Al2Si7C7N2 (#156) / r2SCAN meta-GGA / bulk modulus 222 GPa
CrBeLuO4 (#62) / r2SCAN meta-GGA / bulk modulus 169 GPa
Nb6SnSe8 (#147) / r2SCAN meta-GGA / bulk modulus 88 GPa
GaMnY (#62) / r2SCAN meta-GGA / bulk modulus 73 GPa
Mo2BiLu3O12 (#5) / r²SCAN+U / bulk modulus 114 GPa
Mg8Cu2AgIn3 (Cmmm) / r2SCAN meta-GGA / bulk modulus 54 GPa
V2O5 (#9) / r²SCAN+rVV10 / bulk modulus 42 GPa; vs expt.: V2O5 (Pmmn): bulk modulus = 50 GPa
Ni2MnSeS2 (P63/mmc) / r2SCAN meta-GGA / bulk modulus 95 GPa
GaAuTe2 (#135) / r²SCAN+rVV10 / bulk modulus 33 GPa
CsNa3Ga4Sb16 (P21/m) / r²SCAN+rVV10 / bulk modulus 27 GPa
Si16BC14N (#25) / r2SCAN meta-GGA / bulk modulus 221 GPa
InZnOF3 (#38) / r²SCAN+rVV10 / bulk modulus 126 GPa
SnAu3KSi2Te6 (#149) / r²SCAN+rVV10 / bulk modulus 26 GPa
Ca2TeIBr (#160) / r²SCAN+rVV10 / bulk modulus 20 GPa
Rb4Th2P6Se18 (#2) / r²SCAN+rVV10 / bulk modulus 23 GPa
Mo2GeSiAs2 (#8) / r2SCAN meta-GGA / bulk modulus 153 GPa